HoNi4Cd in F-43m by r2SCAN => site moments without 4f moments (Ho) -0.04 μB, site moments without 4f moments (Ni) 0.20 μB
Ho6NpO12 in R-3 by r2SCAN => site moments without 4f moments (Np) 1.02 μB
Na3SmMn3O15As3 in P63/m, no. 176 by r2SCAN+U => site moments without 4f moments (Mn) 3.34 μB
Al3Co14Pr2 in R-3m, no. 166 by r2SCAN => site moments without 4f moments (Pr) -0.19 μB, site moments without 4f moments (Al) -0.08 μB